Simulation summary

compound, system, functional, remark, harmonic wavenumber of the band's lowest mode [cm-1], harmonic wavenumber of the band's highest mode [cm-1], harmonic wavenumber (as seen by a field normal to the surface) [cm-1], harmonic wavenumber (as seen by a field parallel to the surface) [cm-1]
a-SiO₂ terminated by OH at an areal density of 4.1 nm⁻², "band of the bend of OH bonded to Si (mixed with the Si-O stretch of OH bonded to Si; 2 modes per cell) at the reacting site after the step O-H* + O-HfI3* → (O)2HfI2* + HI (earlier: HfI4 binds at O-H and loses I as HI), simulation cell of 1.5 nm²", r2SCAN+rVV10, "such values missed their lab check in r2SCAN+rVV10; one small patch, and a learned potential made the glass; the product may have lower forms; less sure, as it couples to atoms that were held", 866, 894, 866, 887